Computed values

CuAgCs2Br6 (No. 139)
functional: r²SCAN
volume: 32.1 Å³ per atom

Fe6Mn3Si2Ge (No. 71)
functional: HSEsol
remark: doubtful: the cell isn't fully relaxed
volume: 12.6 Å³ per atom

Al2Ga3N2P3 (No. 119)
functional: GGA-PBEsol
volume: 16.0 Å³ per atom

InPbCsCl6 (No. 149)
functional: GGA-PBEsol
volume: 35.8 Å³ per atom

CaLiSb (No. 62)
functional: DFT-LDA
volume: 22.7 Å³ per atom

Al3CoRhIr (No. 99)
functional: PET-OMat-S (machine-learned potential)
volume: 13.0 Å³ per atom

Ba3AsPO2Se6 (No. 156)
functional: MACE-MPA-0 (machine-learned potential)
volume: 29.2 Å³ per atom

Bi2CdMgNaRb (No. 25)
functional: GAM
volume: 37.6 Å³ per atom

InYN2 (No. 47)
functional: SevenNet-l3i5 (machine-learned potential)
volume: 14.0 Å³ per atom

Sc6As2S (No. 12)
functional: GGA-PBEsol
volume: 19.7 Å³ per atom

Sn2SrBaN4 (No. 82)
functional: B1WC
volume: 17.3 Å³ per atom

LaPt2PdSi2 (P-3m1)
functional: r2SCAN+SOC
volume: 18.0 Å³ per atom

Ni2Pt8RuIrSi8 (No. 6)
functional: PET-OMat-S (machine-learned potential)
volume: 14.5 Å³ per atom

HfMo2O8 (C2/m)
functional: r2SCAN+D3(BJ)
volume: 14.4 Å³ per atom

Sc6RuIr4 (Immm)
functional: r2SCAN+SOC
volume: 17.8 Å³ per atom

Sc2ZrNiCu2Al3 (Amm2)
functional: GGA-PBEsol
volume: 16.0 Å³ per atom